Simulation summary

TiVAl₆ (#123) by r²SCAN => principal EFG component V_zz at the Ti site -2.01 ×10²¹ V/m², quadrupole asymmetry parameter for titanium 0.00, modulus of the titanium nuclear quadrupole coupling e²Qq/h 12.0 MHz, highest Ti NQR frequency 2.57 MHz, principal EFG component V_zz at the V site -4.31 ×10²¹ V/m², quadrupole asymmetry parameter for vanadium 0.00